First-principles data

We ran HSE06 on Zn replacing Hf near the interface of an amorphous HfO2 layer on amorphous In3GaZn2O8 (6-coordinated site (all O) in amorphous HfO2, 5.4 Å away from interface 1) (remark: one site in one model; a metastable level; this method missed its lab check) and found that its E(-1/-2) − EV, with EV of amorphous In3GaZn2O8 is 0.85 eV, its energy from the -1/-2 transition level up to the amorphous In3GaZn2O8 CBM is 1.42 eV, its E(-1/-2) − EV, with EV of amorphous HfO2 is 1.31 eV and its energy from the -1/-2 transition level up to the amorphous HfO2 CBM is 4.24 eV.

When one Hf atom on free-standing monolayer 1H-MoTe2 with one Mo vacancy is calculated with r2SCAN+rVV10 (remark: this method missed its lab check), the depth of the deepest binding site below the free-atom energy (positive if bound) is 11.31 eV, the lowest-energy-site energy with respect to bulk hafnium is -4.62 eV and the energy change from an adatom on the pristine sheet to the most stable site is -9.17 eV.